Compound & Symmetry & System & Theory & Remark & Result \\
\hline
MoOBr adsorbed on the Mo(321) surface & - & - & r²SCAN+rVV10//rev-vdW-DF2 & the same calculation in rev-vdW-DF2 missed its lab check; some starts fell apart, so it may be short-lived & ΔE$_{ads}$ (negative for stable adsorption) -7.17 eV; ΔE$_{form}$ (ref. Mo(s), HBr(g), H$_2$O(g), H$_2$(g)) -3.97 eV \\
amorphous In-Ga-Zn oxide (In:Ga:Zn = 1:2:1) & - & Zn atom (bonded to 5 O; 3.61 Å from the defect) at interstitial H (charge +1; as a hydroxyl; nearest metals Zn at 2.4 Å, Zn at 2.5 Å, Zn at 2.7 Å, Ga at 3.1 Å and Ga at 3.1 Å) & LAK on r²SCAN geometries & such values missed their lab check; a learned potential made the glass & nuclear quadrupole coupling constant C_Q of ⁶⁷Zn 13.8 MHz \\
zinc blende GaN with Gd on 8.33% of the cation sites & - & stress-free, one quasi-random Ga44Gd4N48 cell & HSE06 on r²SCAN+rVV10 geometries & not checked against measurements & ΔE vs. wurtzite (B4) 29.6 meV per formula unit \\
Ru-Al compound RuAl & Pm$\bar{3}$m & P bound to the Ru vacancy & RPBE on rescaled r²SCAN geometries & not checked against measurements & log₁₀ c$_v$ for 50% P trapping at 100 °C (c$_v$ in vacancies per host atom) -59.8; log₁₀ c$_v$ for 50% P trapping at 400 °C (c$_v$ in vacancies per host atom) -33.8; log₁₀ c$_v$ for 50% P trapping at 800 °C (c$_v$ in vacancies per host atom) -21.8 \\
Li adatom on a free-standing 1H-WS$_2$ monolayer with two neighbouring V_S2 column vacancies, top and bottom S missing in each & - & - & r²SCAN+rVV10 & this method missed its lab check & binding energy at the global-minimum site with respect to the free atom, positive if bound 2.77 eV; ΔE at the most stable site vs. bulk Li -1.15 eV; relative energy of the deepest site (zero: adatom on pristine sheet) -1.32 eV \\
reaction AlH3(N(CH3)3)* → AlH3* + N(CH3)3* on Al/Ni-terminated NiAl(110) precovered with 8.5 CO per nm² & - & 0.94 nm² cell & r²SCAN+rVV10//rev-vdW-DF2 & the same calculation in rev-vdW-DF2 missed its lab check on clean surfaces' barriers; only an estimate, as no saddle converged; the clean surface's value is doubtful & coverage-induced shift of the transition-state energy from its clean-surface value, both relative to the gas phase 1.81 eV \\
W & Im$\bar{3}$m & Pd substituting for W at the unstable stacking fault for 1/2[1$\bar{1}$1] slip on (110) & RPBE on r²SCAN geometries & not checked against measurements; the reference site may not be converged & ΔE$_{seg}$ (site adjacent to the fault plane, nearest position, negative = segregation favored) -1.061 eV \\
polar orthorhombic (Pca21) HfO$_2$ with Ca on 3.12% of the cation sites and compensating vacancies on 1.56% of the O sites & - & (111) film at +1% biaxial strain, one quasi-random Hf31CaO63 cell, single domain, axis 1 the long one and 3 along the polarization as counted from fluorite & DFT-PBEsol & not checked against measurements & second-order elastic constant C11 344 GPa; second-order elastic constant C22 375 GPa; second-order elastic constant C33 375 GPa; second-order elastic constant C23 122 GPa; second-order elastic constant C13 104 GPa; second-order elastic constant C12 132 GPa \\
C54 TiSi2(001) under a thin melt-quenched SiC layer & - & layer of 45 atoms per nm², mean of 2 samples, 157 Å² surface cell, with a the shortest axis and c the longest & DFT-r2SCAN & not checked against measurements; a learned potential made the layer; the bare face reconstructs in this cell & share of surface-reflected electrons that conserve k∥ 0.31; electron band-switching probability on reflection 0.53 \\
Ge & Fd$\bar{3}$m & ordered alloy formed by replacing 1 out of every 16 Ge atoms with B, neutral Ge15B cell of symmetry F-43m, in tension along [111], other stresses relaxed & RPBE & not checked against measurements; earlier instabilities weren't tested & theoretical tensile strength, taken at the first true-stress peak 11.0 GPa; ε$_{eng}$ at peak tensile stress 15 %; change in ideal tensile strength relative to the pure host 0.9 % \\
clean Si(001)-2×1 with a single Sn atom immediately beneath the site & - & reaction BH3(g) → BH2* + H* (dissociative adsorption) at the two atoms of one dimer (bare Si and bare Si), 2.36 nm² cell & RPBE//r²SCAN+rVV10 & r2SCAN+rVV10 missed its lab check on barriers & barrier height referenced to the adsorbed state 0.08 eV; transition-state energy relative to the separated reactants -1.54 eV; reverse activation barrier E$_a$(rev) 0.05 eV \\
α-cristobalite SiO2(101) with 4.9 single silanols per nm² & - & reaction O-ZrCl3* + H2O + H2O → O-ZrCl2(OH)* + HCl + H2O (co-reactant's ligand exchange; following O-H* + ZrCl4 → O-ZrCl3* + HCl; the grafted Zr is bonded to one O and one OH of the surface), 1.63 nm² cell & r²SCAN+rVV10 & - & zero-point vibrational energy (ZPVE) correction to the barrier height, measured from the adsorbed state -0.18 eV; zero-point vibrational contribution to the energy of the activated complex, relative to the separated reactants 0.06 eV; zero-point correction to the co-adsorption energy of both molecules before reaction 0.24 eV; change in the reaction energy on including ZPE, for separated reactants going to separated products -0.09 eV \\